AgCu4PtSn2 (Pmm2) by r2SCAN => computed band gap 0.0 eV